r2SCAN+rVV10 predicts that polar orthorhombic (Pca21) ZrO2 with Si on 6.25% of the cation sites (uniform cation-plane-crossing switching path through Pbcm (oxygen crosses), (001) film, ε_biax = -3%, one quasirandom Zr30Si2O64 cell) (remark: this method missed its lab check; real films switch at far lower fields) has an ideal coercive field from the steepest point of the switching energy profile, forward of 23.3 MV/cm and a theoretical intrinsic coercivity from the steepest slope of the polarization-reversal path, backward of 23.2 MV/cm.
r2SCAN gives polar orthorhombic (Pca21) ZrO2 with Sr on 3.12% of the cation sites and compensating vacancies on 1.56% of the O sites ((111) film at +2% biaxial strain, one quasi-random Zr31SrO63 cell, uniform polarization reversal with oxygen crossing the cation planes, through Pbcm) (remark: the same calculation in r2SCAN+rVV10 missed its lab check; real films switch at far lower fields) an ideal coercive field from the steepest point of the switching energy profile, forward of 16.1 MV/cm and a theoretical intrinsic coercivity from the steepest slope of the polarization-reversal path, backward of 14.8 MV/cm.
r2SCAN gives polar orthorhombic (Pca21) Hf0.5Zr0.5O2 with Si on 6.25% of the cation sites ((001) film at -2% biaxial strain, one quasi-random Hf15Zr15Si2O64 cell, uniform polarization reversal with the polar and spacer layers swapping roles) (remark: the same calculation in r2SCAN+rVV10 missed its lab check; real films switch at far lower fields) an ideal coercive field from the steepest point of the switching energy profile, forward of 12.6 MV/cm and a theoretical intrinsic coercivity from the steepest slope of the polarization-reversal path, backward of 9.8 MV/cm.
LDA gives polar orthorhombic (Pca21) Hf0.5Zr0.5O2 ((111) film at -2% biaxial strain, one quasi-random Hf16Zr16O64 cell, uniform polarization reversal with oxygen crossing the cation planes, through Pbcm) (remark: the same calculation in r2SCAN+rVV10 missed its lab check; real films switch at far lower fields) an ideal coercive field from the steepest point of the switching energy profile, forward of 18.0 MV/cm and a theoretical intrinsic coercivity from the steepest slope of the polarization-reversal path, backward of 17.5 MV/cm.